DFT results

H-covered Si(001)-2×1, strained by −1.5% in its plane, reaction Si3H8(g) + H* → SiH3* + Si2H6(g) (exchange with a surface group; the molecule's Si atom gives one of its own H atoms to the leaving group, and takes the surface's) at a surface Si atom, 2.29 nm² cell
functional: transition-state theory on ωB97M-V//r2SCAN+rVV10 with a CCSD(T) cluster correction
remark: not checked against measurements; a higher saddle may lie on the way
log k (base 10, s⁻¹) referenced to the adsorbed state, T = 800 °C: 3.1
log k (base 10, s⁻¹) referenced to the adsorbed state, T = 1000 °C: 4.7

hydroxylated (101) surface of α-cristobalite SiO₂, 4.9 OH nm⁻², all single silanols, reaction O-Hf(NEtMe)3* + H2O + H2O → O-Hf(NEtMe)2(OH)* + HNEtMe + H2O (co-reactant's ligand exchange; following O-H* + Hf(NEtMe)4 → O-Hf(NEtMe)3* + HNEtMe; the grafted Hf is bonded to one O and one OH of the surface), 1.63 nm² supercell
functional: transition-state theory on rev-vdW-DF2//r2SCAN+rVV10
remark: r2SCAN+rVV10 missed its lab check on barriers; the products lie above the transition state
log k (base 10, s⁻¹) referenced to the adsorbed state, T = 100 °C: 7.5
log k (base 10, s⁻¹) referenced to the adsorbed state, T = 200 °C: 8.3
log k (base 10, s⁻¹) referenced to the adsorbed state, T = 300 °C: 8.8
log k (base 10, s⁻¹) referenced to the adsorbed state, T = 400 °C: 9.1